DFT-r2SCAN predicts that vanadium substituting for Mo in Nb3MoRu in C2/c, #15 (1 in 6) has a substitution energy of 0.17 eV.
rev-vdW-DF2 predicts that a neutral S-site vacancy (V_S) (site 2 of 4) in a sheet of Hf3Ti2S4Se6 (30-atom cell) has a work function of 5.15 eV.
PBEsol+D3(BJ) gives As substituting for Zn in ZnO2 in Pa-3 (1 in 16) a net spin moment of the cell of 0.996 μB and a largest spin moment on one atom of 0.066 μB.
PBEsol+DMFT predicts that Co5MoSi4 in P4/mmm has a calculated band gap of 0.00 eV.